DFT results

- titanium vanadium carbide Ti5VC3 (Cmmm, no. 65), neutral vacancy on the vanadium sublattice, supercell of 36 atoms: r2SCAN meta-GGA density of states within about 0.4 eV of the Fermi level 0.683 states/eV per atom
- Ge4Si3SnZr8 (Cm, no. 8): r2SCAN meta-GGA density of states within about 0.4 eV of the Fermi level 0.305 states/eV per atom, energy of mixing from Zr2SiGe and Zr2SnGe in the Pmc21 structure 8.097 meV/atom
- La4SbP2Se (P2/m), neutral P interstitial, 32-atom cell: DFT-LDA density of states within about 0.4 eV of the Fermi level 0.323 states/eV per atom
- yttrium platinum nickel germanide Y2Pt3NiGe4 (C222, no. 21), La substituting for Y, 1 in every 6 substituted: optB88-vdW (remark: doubtful: the cell isn't fully relaxed) density of states within about 0.4 eV of the Fermi level 0.564 states/eV per atom
- tin indium telluride SnIn2Te4 (C2/m, no. 12): r2SCAN+rVV10 density of states within about 0.4 eV of the Fermi level 0.266 states/eV per atom
- intermetallic Pd2In3 (P-3m1, no. 164), Ir substituting for Pd, 1 in every 12 substituted: DFT (PBEsol) density of states within about 0.4 eV of the Fermi level 0.321 states/eV per atom
- intermetallic MnFe2Ni9 (Cmmm, no. 65), Ag substituting for Ni (site 4 of 4), 5.56% Ag substitution: r2SCAN meta-GGA density of states within about 0.4 eV of the Fermi level 0.559 states/eV per atom, spin polarisation near the Fermi level -48.37 %, net spin moment of the cell 31.57 μB, largest spin moment on one atom 3.723 μB
- intermetallic Sc3Ru2Pt (P-3m1, no. 164), Ni substituting for Pt, 1 in every 6 substituted: HISS density of states within about 0.4 eV of the Fermi level 0.337 states/eV per atom
- La8Sb3SnTe4 (R-3m, no. 166), neutral interstitial B, supercell of 32 atoms: r2SCAN meta-GGA density of states within about 0.4 eV of the Fermi level 0.388 states/eV per atom
- Al3As4In3N2 (P3m1, no. 156), Ge substituting for As (site 3 of 4), 1 in every 12 substituted: r2SCAN meta-GGA density of states within about 0.4 eV of the Fermi level 0.117 states/eV per atom
- AsIPb2 (R3m, no. 160), neutral native As interstitial, supercell of 28 atoms: DFT (PBEsol) density of states within about 0.4 eV of the Fermi level 0.238 states/eV per atom
- intermetallic Sr2Pd3InSn4 (P-4m2, no. 115): r2SCAN+D3(BJ) density of states within about 0.4 eV of the Fermi level 0.406 states/eV per atom
- Ti3Rh4Au (R-3m), neutral Au-on-Rh antisite (11-fold site), 32-atom cell: HSE12s density of states within about 0.4 eV of the Fermi level 0.540 states/eV per atom
- L12 Ir3V: optB88-vdW density of states within about 0.4 eV of the Fermi level 0.671 states/eV per atom
- lutetium copper zinc arsenide LuCuZnAs2 (P3m1, no. 156), neutral native Cu interstitial, supercell of 30 atoms: DFT (PBEsol) density of states within about 0.4 eV of the Fermi level 0.174 states/eV per atom
- V2MoMn (Fm-3m), Ti substituting for V, 25% Ti: DFT-LDA density of states within about 0.4 eV of the Fermi level 0.770 states/eV per atom